{"formula": "Ti3Mn intermetallic", "sg": "Immm", "xc": "MACE-MPA-0 (machine-learned potential)", "Hill shear modulus [GPa]": 57.36, "Hill-averaged Young's modulus [GPa]": 153.1, "Poisson's ratio (Hill)": 0.335, "polycrystalline longitudinal elastic wave velocity vl [km s⁻¹]": 6.471, "transverse wave speed cT in a polycrystalline solid [km s⁻¹]": 3.227, "Debye temperature (elastic) [K]": 437.4}
{"formula": "Br2I2La3O4Y", "sg": "I4mm", "xc": "r²SCAN+D3(BJ)-ATM", "average volume per atom [Å^3/atom]": 23.7}
{"formula": "AsCdInS", "sg": "R3m", "xc": "LDA", "remark": "doubtful: it includes the strain energy of another functional's geometry", "ΔEf [eV per atom]": -0.41}
{"formula": "TaMoIr2 intermetallic", "sg": "Cmmm", "xc": "GGA-PBEsol", "density of states N(E) averaged over approximately EF ± 0.2 eV [states/eV per atom]": 0.747, "average vF [10⁵ m/s]": 5.395, "Hill shear modulus [GPa]": 157.7, "Hill-averaged Young's modulus [GPa]": 406.1, "polarization-averaged intraband plasma energy [eV]": 7.167, "(ρλ)_avg over directions [10⁻¹⁶ Ω m²]": 6.678}
{"formula": "In3Au4Sn intermetallic", "sg": "Im-3m", "xc": "GGA-PBEsol", "remark": "without LO-TO splitting", "top zone-centre optical mode [cm⁻¹]": 123}
{"formula": "yttrium scandium indium nitride YScInN3", "sg": "P2/m", "xc": "r²SCAN", "reciprocal of the direction-averaged inverse hole effective mass [mₑ]": 0.438}
{"formula": "CsBiF4", "sg": "P4/mmm", "xc": "r²SCAN", "average volume per atom [Å^3/atom]": 18.8}
{"formula": "TiNb5 intermetallic", "sg": "Cmmm", "case": "P = 10 GPa", "xc": "r²SCAN", "remark": "without LO-TO splitting", "top zone-centre optical mode [cm⁻¹]": 239}